Calculated properties

When Sr2Rh4InGa3 (P-4m2) is calculated with r2SCAN, the occupation n_4s per Ga atom is 1.3, the Ga 4s-band center vs. EF (occupied states) is -6.61 eV, the occupation n_4p per Ga atom is 2.1 and the Ga 4p-band center vs. EF (occupied states) is -2.73 eV.
We ran r2SCAN+rVV10 on Cs₃KAu₂Bi₂ (Pm, monoclinic) and found that its occupation n_6s per Bi atom is 1.8, its centroid of the occupied Bi 6s PDOS (E_VBM = 0) is -10.20 eV, its occupation n_6p per Bi atom is 4.3 and its centroid of the occupied Bi 6p PDOS (E_VBM = 0) is -1.30 eV.